Computed values

amorphous InGaZnO4, O atom (bonded to 2 In, 1 Ga and 1 Zn; 3.29 Å from the defect) at an O vacancy (charge +2; the missing O was bonded to 1 Ga and 3 Zn; nearest metals Zn at 2.1 Å, Zn at 2.6 Å, Zn at 2.7 Å, Ga at 2.9 Å and In at 3.5 Å); DFT-r2SCAN (remark: not checked against measurements; a learned potential made the glass; without the cell's charged background, about 0.2 eV higher per unit of positive charge; with the core hole its sign may differ); initial-state O 1s core-level binding energy shift relative to the O average in the defect-free film: 0.53 eV; initial-state chemical shift of the O 1s XPS binding energy from the same atom's defect-free value: 0.15 eV